PBE0 gives CsKI2O6 in #6 a theoretical VBM–CBM gap of 4.65 eV.

r2SCAN gives GaAl2As2Sb in Imm2 an a-axis length of 4.125 Å, a b of 12.38 Å and a c lattice constant of 5.830 Å.

PBEsol gives K2N2Cl(010) surface in #12 (10.5 Å thin film) a density of states within about 0.2 eV of the Fermi energy of 0.632 states/eV per atom.

HSE06 gives V_Bi^0 in BiGaO3 in #8 (30 atoms per supercell, pure elements as reference) a ΔEf of 6.41 eV.

r2SCAN+SOC predicts that a neutral Hf-on-Ta antisite (site 2 of 3) in HfTa5C6 in P4/mmm (48-atom cell) has a density of states within about 0.4 eV of the Fermi energy of 0.279 states/eV per atom.

HSE06 gives In_Sb^0 in In2AsSb in #26 (32-atom simulation cell) a theoretical energy separation between the highest filled and lowest empty states of 0.000 eV.

HSE06 predicts that the (11-20) surface of Nb4NiInC2 in P-6m2 (7.8 Å film) has a theoretical VBM–CBM gap of 0.00 eV.

rVV10 predicts that Cl substituting for O (2-fold site) in CaP2O4H4 in C2/c (1 in 16) has a theoretical widest band gap in the vicinity of the Fermi level of 2.481 eV and a theoretical energy separation between the highest filled and lowest empty states of 0.961 eV.

r2SCAN+rVV10 gives Al substituting for Co in CdCo2F6 in P-31m (1 in 6) a net spin magnetic moment per cell of 14.07 Bohr magnetons and a largest atomic spin magnetic moment of 2.606 Bohr magnetons.

MS-B86bl predicts that V_Nb^0 (next to 3 Mo, 6 Nb, 1 Ta and 4 W) in TaNb3W3Mo in #160 (32-atom simulation cell) has a density of states within about 0.4 eV of the Fermi energy of 0.761 states/eV per atom.

TASK predicts that a free-standing 2D crystal of ScSCl in #59 (thickness of 2 layers) has an E_vac − E_CBM of 4.19 eV.

SG4 predicts that SrLaRu2Si2 in #99 has a density of states within about 0.4 eV of the Fermi energy of 0.638 states/eV per atom.

HSE06 gives the (010) surface of Mn4GaAl5 in C2/m (7.9 Å film) (remark: doubtful: it includes the strain energy of another functional's geometry) a surface formation energy of 1.28 J/m2.

sX-LDA gives a free-standing 2D crystal of LiScI4 in #12 (1-layer slab) a theoretical lowest direct band-gap energy E_dir of 2.373 eV.

PET-OMAD-S (machine-learned potential) predicts that PtSbAs in #14 has a mean atomic volume of 21.0 Å³ per atom.

HSE06 gives Fe2Pd8Ag(100) surface in #12 (6.6 Å thin film) a theoretical VBM–CBM gap of 0.00 eV.